Crystal, Space group, Case, Theory, WF [eV]
TiTaC2, P4/mmm, "(110) facet, 10.9 Å slab", revPBE, 3.33
Ni2SrGe2, I4/mmm, "(100) facet, 8.4 Å slab", PBEsol, 3.97